Calculated properties

Formula & Symmetry & Case & Method & Distance from the Sb atom to its nearest neighbour, P (charge +2) [Å] & Displacement of the Sb atom from the lattice site (charge +2) [Å] & Distance from the Sb atom to its nearest neighbour, P (charge 0) [Å] & Displacement of the Sb atom from the lattice site (charge 0) [Å] \\
\hline
Ga3AlP4 & P-43m & Sb on Al's site, an ordered alloy & hybrid DFT (HSE06) & 2.47 & 0.00 & 2.58 & 0.24 \\